tetragonal AuAg15In4 (space group P4/mmm), Ga atom occupying an In lattice site (Ga_In) (site 2 of 2), 1 of 8 replaced / LDA (remark: doubtful: it includes the strain energy of another functional's geometry) / substitution energy 0.21 eV
orthorhombic Cu2ZnSiS2Te2 (space group Fmm2), Se atom occupying a S lattice site (Se_S), 1 of 8 replaced / HSE06 (remark: doubtful: it includes the strain energy of another functional's geometry) / substitution energy 0.15 eV
CuAl2-type AgIn2, Cd atom occupying an Ag lattice site (Cd_Ag), 1 of 8 replaced / HSE06 / substitution energy 0.28 eV
thortveitite-type In2Si2O7, Li atom occupying an In lattice site (Li_In), 1 of 6 replaced / r2SCAN / substitution energy 4.57 eV
CaY3Al8 (space group R3m), Ni substituting for Al (site 3 of 4), 1 in 32 / LDA (remark: doubtful: it includes the strain energy of another functional's geometry) / substitution energy 0.17 eV
tetragonal Mo9PtNiCu (space group P4mm), W atom occupying a Mo lattice site (W_Mo) (next to 8 Mo and 4 Ni), 1 of 36 replaced / PET-OMat-S (machine-learned potential) / substitution energy 0.08 eV
La2ScRh4Ge3 (space group C222), Bi substituting for Ge (8-fold site), 1 in 9 / r2SCAN / substitution energy 0.51 eV
Fe3Ge (space group Pm-3m), Li substituting for Ge, 1 in 8 / SevenNet-l3i5 (machine-learned potential) / substitution energy 1.20 eV
monoclinic PbBiO2F (space group P2_1/m), Sn atom occupying a Pb lattice site (Sn_Pb), 1 of 6 replaced / LDA (remark: doubtful: it includes the strain energy of another functional's geometry) / substitution energy -0.26 eV
tetragonal La2RuAgC (space group P4/mmm), Mg atom occupying an Ag lattice site (Mg_Ag), 1 of 6 replaced / r²SCAN-L (remark: doubtful: it includes the strain energy of another functional's geometry) / substitution energy 0.41 eV
HfCr2Al5 (space group C2/m), Nb substituting for Hf, 1 in 4 / PBEsol (remark: doubtful: the cells may be in different spin or electronic states, so their differences needn't come from the stated change) / substitution energy 0.30 eV
orthorhombic NbVO5 (space group Pnma), Hf atom occupying a Nb lattice site (Hf_Nb), 1 of 4 replaced / SCAN+rVV10 (remark: doubtful: it includes the strain energy of another functional's geometry) / substitution energy 0.06 eV
triclinic Ca3RhZn3 (space group P-1), Ga atom occupying a Zn lattice site (Ga_Zn) (3-fold site), 1 of 12 replaced / rev-vdW-DF2 (remark: doubtful: it includes the strain energy of another functional's geometry) / substitution energy -0.55 eV
monoclinic YGaAl2N4 (space group Pm), Zn atom occupying a Ga lattice site (Zn_Ga), 1 of 4 replaced / HSE06 / substitution energy 2.73 eV
triclinic MgCd7S4Se4 (space group P1), In atom occupying a Cd lattice site (In_Cd) (site 2 of 7), 1 of 14 replaced / rVV10 (remark: doubtful: it includes the strain energy of another functional's geometry) / substitution energy 0.67 eV
tetragonal BaCuAs (space group I4_1md), Sb atom occupying an As lattice site (Sb_As), 1 of 10 replaced / PBEsol / substitution energy 0.32 eV
rhombohedral Ti3Ni4 (space group R-3), Rh atom occupying a Ti lattice site (Rh_Ti), 1 of 12 replaced / r2SCAN / substitution energy 0.41 eV
NbRhNi4 (space group F-43m), Cr substituting for Nb, 1 in 4 / PBEsol / substitution energy 2.37 eV
monoclinic MgY6Ru5 (space group C2/m), Fe atom occupying a Ru lattice site (Fe_Ru) (site 3 of 3), 1 of 10 replaced / PBEsol / substitution energy 1.10 eV
Y2Se2Te (space group Immm), Sb substituting for Te, 1 in 7 / PBEsol / substitution energy 1.94 eV
cubic Zr (space group Fm-3m), substitutional Ti (Ti_Zr), 1 of 27 replaced / r2SCAN / substitution energy 0.26 eV
orthorhombic Y2Cu3InGa4 (space group C222), Zn atom occupying a Ga lattice site (Zn_Ga) (site 1 of 3), 1 of 12 replaced / HSE06 / substitution energy 0.54 eV
MoSi2-type Au2Al (space group I4/mmm), Cd atom occupying an Al lattice site (Cd_Al), 1 of 16 replaced / PET-OMAD-S (machine-learned potential) / substitution energy 0.80 eV
monoclinic Mg2Ge2PAs3 (space group C2), Si atom occupying a Ge lattice site (Si_Ge), 1 of 8 replaced / LDA (remark: doubtful: it includes the strain energy of another functional's geometry) / substitution energy -0.34 eV